Simulation summary

Compound, System, Functional, Remark, Result
the gas-phase dissociative ionization e⁻ + TaCl3(OiPr) → TaCl2(OiPr) + Cl⁺ + 2 e⁻, -, B2GP-PLYP-D3(BJ)//ωB97X-D3(BJ), not checked against measurements, "Eth (thermochemical, 0 K) 17.22 eV"
tetragonal P42/nmc HfO2 with Y substituting 6.25% of the cation sites and charge-compensating vacancies on 1.56% of the O sites, "fully relaxed, single Hf30Y2O63 SQS", PBEsol, -, shortest cell edge in the pseudocubic setting 5.062 angstrom; intermediate pseudocubic lattice constant 5.071 angstrom; pseudocubic long-axis length 5.143 angstrom
Hf(NH)F/HfN(100) with mixed Hf/N termination, -, rev-vdW-DF2, -, net atoms-in-molecules (AIM) charge of the adsorbate -0.63 e; adsorption-induced work function change at a coverage of one adsorbate per 1.03 nm² 0.30 eV; ω_max of the adsorbate (harmonic) 3439 cm⁻¹
"Sn-doped, O-deficient polar orthorhombic Pca2_1 HfO2 with Sn on 6.25% of cation sites and uncompensated vacancies on 3.12% of O sites", "no applied stress, random alloy modelled by one Hf30Sn2O62 SQS, single-domain, axis convention: 1 the longest axis, 3 parallel to P on the fluorite-referenced branch", r2SCAN, not checked against measurements, C44 87 GPa; C55 83 GPa; C66 112 GPa
the gas-phase ligand exchange TiCl4 + Al(C2H5)3 → Ti(C2H5)Cl3 + Al(C2H5)2Cl, -, ωB97M-V//ωB97X-D3(BJ), not checked against measurements, "TS enthalpy at 298 K relative to separated reactants (singlet pathway, step 1 of 2) -18.4 kJ/mol"
solute Mn atom at the [001] symmetric tilt CSL boundary Σ17(410) in fcc Cu, one segregated atom for every 0.79 nm² of boundary, PBEsol, the same calculation in r2SCAN missed its lab check, "E_seg at the most favorable segregation site, relative to a substitutional site in bulk Cu (negative if bound) -0.40 eV"
gas-phase dissociative ionization e⁻ + Hf(OtBu)3 → Hf(OtBu)2 + OtBu⁺ (rearranged) + 2 e⁻, -, ωB97M-V//ωB97X-D3(BJ), not checked against measurements, "Eth (thermochemical, 0 K) 10.71 eV"
a-HfO2/a-Al2O3 stack, O atom (bonded to 1 Al at 1.88 Å and 2 Hf at 2.05 to 2.16 Å; 2.8 Å from the defect's centre; 1.7 Å into the amorphous HfO2 from the interface) at an O vacancy (charge +2; 3.1 Å into the amorphous HfO2 from the interface) in a stack, PBEsol ΔSCF on HSE06 geometries, atoms' shifts narrowly missed their lab check; one small model of the interface, O 1s chemical shift relative to the same atom in the absence of the defect 0.77 eV; ΔEB^initial(O 1s) vs. the same atom without the defect 0.84 eV; final-state contribution to the O 1s core-level shift relative to the same atom without the defect -0.07 eV
MeSO3H adsorbed on bare W(110), "intact molecule, surface coverage 0.88 nm^-2", r2SCAN+rVV10, "at best metastable, as a reacted form is lower in r2SCAN+rVV10", shortest bond length between an O atom of the adsorbate and an W atom of the surface 2.15 angstrom; largest change in O-H bond length on adsorption 0.066 angstrom; largest change in S-O bond length on adsorption -0.057 angstrom
otherwise H-covered Si(110), "reaction Si2H6(g) → Si2H5* + H* (dissociative adsorption) at two bonded surface atoms (bare Si and bare Si), 1.25 nm² cell", transition-state theory on HSE06-D3(BJ)//r2SCAN+rVV10, r2SCAN+rVV10 missed its lab check on barriers, "log10 of the reaction rate per free site in s⁻¹ from the gas at 1 Torr and 400 °C 3.6; log10 of the reaction rate per free site in s⁻¹ from the gas at 1 Torr and 600 °C 3.2; log10 of the reaction rate per free site in s⁻¹ from the gas at 1 Torr and 800 °C 2.9; log10 of the reaction rate per free site in s⁻¹ from the gas at 1 Torr and 1000 °C 2.8; base-10 logarithm of the rate constant (s⁻¹) at 400 °C, with the adsorbed state as the initial state 10.1; base-10 logarithm of the rate constant (s⁻¹) at 600 °C, with the adsorbed state as the initial state 10.6"
β-Si3N4(0001) with surface group densities of 6.0 nm⁻² (OH) and 6.0 nm⁻² (NH), "reaction N-H* + Hf(OtBu)4 → N-Hf(OtBu)3* + tBuOH (Hf(OtBu)4 = tetrakis(tert-butoxo)hafnium), surface cell area 1.50 nm², p = 10 Pa", transition-state theory on optB88-vdW//r2SCAN+rVV10, r2SCAN+rVV10 missed its lab check on sticking probabilities; a higher saddle may lie on the way; the slab has a lower form; with estimated vibrations, "log10 of the net rate per site in s⁻¹ at 150 °C, ignoring competing reactions -10.9; log10 of the net rate per site in s⁻¹ at 250 °C, ignoring competing reactions -10.1; log10 of the net rate per site in s⁻¹ at 350 °C, ignoring competing reactions -9.6; log10 of the net rate per site in s⁻¹ at 450 °C, ignoring competing reactions -9.2"
"RuCp2 adsorbed on fluorinated monoclinic HfO2(001), with 7.6 bridging F per nm²", "intact molecule, surface coverage 0.95 nm^-2", rev-vdW-DF2//r2SCAN+rVV10, "not checked against measurements; one of several forms of this termination; the surface is metastable, as it has a lower form", Ead (negative values indicate attraction to the surface) -0.57 eV